Calculated properties

crystal; case; theory; remark; result
acetic acid adsorbed on hydroxylated α-Al2O3(1-102), with 4.1 terminal OH and 4.1 bridging OH per nm²; molecular adsorption, coverage 0.82 nm⁻²; r2SCAN+rVV10; a bond of the surface opens; "surface deformation energy 3.79 eV; distortion energy of the adsorbate, E_dist,ads 2.79 eV; interaction energy between the deformed adsorbate and the deformed surface -8.65 eV; nonlocal correlation contribution to the adsorption energy (dispersion) -0.38 eV"
solid Lu(iPr-guan)3; molecular crystal, space group P-1, 2 formula units per primitive cell, hypothetical packing copied from the Er analogue; r2SCAN+rVV10//rev-vdW-DF2; the same calculation in rev-vdW-DF2 missed its lab check on differences between like compounds; "magnitude of the static lattice energy (vibrations neglected) 159.3 kJ/mol; molar sublimation enthalpy Δ_subH_m(298 K) 155.8 kJ/mol"
hexagonal gallium nitride; pair made of a S dopant on a N site and a Zn dopant on a Ga site, charge 0, atom: S with 3 Ga at 2.23 to 2.24 Å and 1 Zn at 2.27 Å, part of the defect; HSE06 ΔSCF on r2SCAN geometries; such values missed their lab check, which had only other elements; S 2p binding energy minus that of sulfur substituting for nitrogen in charge state +1 -0.72 eV
orthorhombic (Pca2_1) ZrO2(001) ferroelectric capacitor with C-terminated TaC(111) electrodes at zero bias; thickness: 8 cation planes, electrodes: TaC (B1) strained to the film, model: abrupt single-domain, P reference: cubic fluorite; TASK on r2SCAN+rVV10 geometries; "not checked against measurements; an electrode reconstructed"; out-of-plane E-field in the film (negative if depolarizing) 2.0 MV/cm
gas-phase dissociative electron attachment e⁻ + ScH(NMe2)2 → ScH(NMe2) + NMe2⁻; -; PBE0-D3(BJ)//ωB97X-D3(BJ); not checked against measurements; thermochemical threshold E_th(0 K) 3.32 eV
MeOH adsorbed on hydroxylated MgO(111), with 13.1 bridging OH per nm²; molecular adsorption, coverage 1.09 nm⁻²; r2SCAN+rVV10; -; "shortest H-bond donated by the adsorbate (O–H···O, H···acceptor distance) 1.71 angstrom; largest change in oxygen-hydrogen bond length on adsorption 0.033 angstrom; largest change in carbon-oxygen bond length on adsorption -0.011 angstrom; largest change in carbon-hydrogen bond length on adsorption 0.010 angstrom"
AlN(0001) with OH (θ = 3/4) and H2O (θ = 1/4) coadsorbed on separate top-layer Al atoms; "surface O atom (bonded to H and Al; accepting an H bond from O; level with the adsorbate-free surface's top heavy atom; one of 2 alike) beside reacted Hf(NMe2)4 (turned into C8H26HfN4 (with H2 from the slab, on O)), adsorbed at an areal density of 1.00/nm²"; HSE06 ΔSCF on r2SCAN+rVV10 geometries; "its lab check passed, but had no case like this; the slab has an unscreened polarization field; the surface is metastable, as it has a lower form; the slab's own field lowers the top's lines by roughly 0.55 eV against the substrate's; other products may be lower"; O 1s core-level binding energy (CLBE, from the surface's pre-adsorption vacuum level, aligned to one measured peak) 535.95 eV
etch reaction in which HF in water breaks the Zn-O bond of Zn(OH)(H2O)2-OGa(OH)2(H2O) (a cluster mimicking IGZO, ITO or another oxide of In, Ga, Zn or Sn); 3 additional explicit water molecules, 1 M etchant, pathway in which the metal first binds the incoming group; r2SCAN-D4/SMD//B3LYP-D4; "this method missed its lab check; the metal has fewer neighbors than in many solids, so may react far more easily than its film; the metal may hold too few waters; ωB97M-V's barriers on metals are below measured ones; forms with a further bridge, which can be much lower, were left out"; "overall free-energy barrier ΔG‡ (25 °C, largest climb from the reactants or any earlier minimum) 31.6 kJ/mol; log10 of the per-bond transition state theory rate in s⁻¹ at 25 °C in 1 M etchant 7.3"